{"formula": "HfWTi2O8", "sg": "C2", "xc": "r2SCAN+D3(BJ)", "D(E) averaged from about 0.4 eV below to about 0.4 eV above E_F [states/eV per atom]": 0.355, "spin polarization near E_F [%]": 81.24, "highest spin magnetic moment among all atomic sites [μ_B]": 0.596}
{"formula": "La3 Pt4", "sg": "R-3", "case": "Pt-site Pd (PdPt) (site 2 of 3), site fraction 1/16", "xc": "AM05", "D(E) averaged from about 0.4 eV below to about 0.4 eV above E_F [states/eV per atom]": 0.506}
{"formula": "C2 Tc1 U1", "sg": "Pnma", "xc": "HSE06", "D(E) averaged from about 0.4 eV below to about 0.4 eV above E_F [states/eV per atom]": 0.719}
{"formula": "Nb1 Ni4 Rh1", "sg": "F-43m", "case": "neutral Ni vacancy (VNi), 24-atom supercell", "xc": "mBEEF", "D(E) averaged from about 0.4 eV below to about 0.4 eV above E_F [states/eV per atom]": 1.113}
{"formula": "skutterudite rhodium triphosphide", "xc": "HSE06", "D(E) averaged from about 0.4 eV below to about 0.4 eV above E_F [states/eV per atom]": 0.096}
{"formula": "Rh4 Sb1 Sn3", "sg": "Pm", "case": "neutral Sb vacancy (VSb), 32-atom supercell", "xc": "r2SCAN+SOC", "D(E) averaged from about 0.4 eV below to about 0.4 eV above E_F [states/eV per atom]": 0.442}
{"formula": "Ba4 Cu1 Pt7", "sg": "C222_1", "case": "dopant pair: middle", "xc": "PBEsol", "D(E) averaged from about 0.4 eV below to about 0.4 eV above E_F [states/eV per atom]": 0.457, "pair interaction energy (negative = attractive) [eV]": 0.008}
{"formula": "B2 Fe2 Gd1", "sg": "I4/mmm", "case": "neutral Fe vacancy (VFe), 25-atom supercell", "xc": "PBEsol", "D(E) averaged from about 0.4 eV below to about 0.4 eV above E_F [states/eV per atom]": 0.798, "spin polarization near E_F [%]": -18.44, "net spin magnetisation per cell [μ_B]": 37.92, "highest spin magnetic moment among all atomic sites [μ_B]": 6.985}
{"formula": "P2 Se4 Zr5", "sg": "C2/m", "case": "Zr-site Sc (ScZr) (site 1 of 3), site fraction 1/15", "xc": "rVV10", "D(E) averaged from about 0.4 eV below to about 0.4 eV above E_F [states/eV per atom]": 0.428}
{"formula": "Au7 Bi1", "sg": "Fm-3m", "case": "Bi-site Sn (SnBi), site fraction 1/4", "xc": "OFR2", "D(E) averaged from about 0.4 eV below to about 0.4 eV above E_F [states/eV per atom]": 0.338}
{"formula": "rock-salt TiN", "sg": "Fm-3m", "xc": "WC", "D(E) averaged from about 0.4 eV below to about 0.4 eV above E_F [states/eV per atom]": 0.414}
{"formula": "TaS2", "sg": "R-3m", "case": "Cu substituting for Ta, 1 in 8", "xc": "HSEsol", "D(E) averaged from about 0.4 eV below to about 0.4 eV above E_F [states/eV per atom]": 0.349}
{"formula": "Ba2 Cu1 O3", "sg": "Immm", "case": "O-site Se (SeO) (next to 1 Cu), site fraction 1/15", "xc": "PBEsol", "D(E) averaged from about 0.4 eV below to about 0.4 eV above E_F [states/eV per atom]": 0.128}
{"formula": "Ga1 Mg2 Ru1", "sg": "P6_3/mmc", "case": "Ru-site Mn (MnRu), site fraction 1/8", "xc": "PBEsol", "D(E) averaged from about 0.4 eV below to about 0.4 eV above E_F [states/eV per atom]": 0.588, "spin polarization near E_F [%]": -7.81, "net spin magnetisation per cell [μ_B]": 2.583, "highest spin magnetic moment among all atomic sites [μ_B]": 3.026}
{"formula": "Ir1 Ni1 Se4", "sg": "C2/m", "xc": "N12", "D(E) averaged from about 0.4 eV below to about 0.4 eV above E_F [states/eV per atom]": 0.500}
{"formula": "Rh2 Sn4 Zn1", "sg": "R-3m", "case": "Zn-site Ga (GaZn), site fraction 1/4", "xc": "AM05", "D(E) averaged from about 0.4 eV below to about 0.4 eV above E_F [states/eV per atom]": 0.440}